First-principles data

rhombohedral YNb4TcRu4 (R-3m, no. 166) / DFT-PBEsol / ω_log: 13.8 meV / London magnetic penetration depth of the defect-free crystal: 79 nm / superconducting coherence length in the clean limit: 13 nm / Fermi-surface variation of the superconducting energy gap Δ: 51 % / electron–phonon coupling constant times mean square phonon energy: 300 meV²
CaPtO3 (Cmcm) / DFT (r2SCAN) / formation energy from the elements: -1.79 eV atom⁻¹
rhombohedral K2Ge(OH)6 (R-3, no. 148) / the Bethe-Salpeter equation (on r2SCAN's bands, from G0W0's gap) / calculated lowest dipole-allowed excitonic transition energy (using the G_0W_0 gap): 7.03 eV
cubic Cs2KAlCl6 (Fm-3m, no. 225) / r2SCAN+rVV10 / formation energy from the elements: -2.21 eV atom⁻¹
rhombohedral ThCl2 (R-3m, no. 166) / r2SCAN, from the optical spectrum / conduction-electron plasma energy: 3.34 eV
rhombohedral SrNi12B6 (R-3m, no. 166) / DFT (r2SCAN) / crystal density: 7.39 g/cm³ / ΔE vs. competing phases: -55 meV per atom / cohesive energy (E_coh): 5.34 eV atom⁻¹ / density of states at the Fermi energy: 0.47 per eV per atom
cubic PdAu3Zn4 (Im-3m, no. 229) / r2SCAN, from the optical spectrum / conduction-electron plasma energy: 8.12 eV
trigonal CsBe2Cl5 (P31m, no. 157) / r2SCAN+rVV10 / net spin moment: 0.00 Bohr magnetons per atom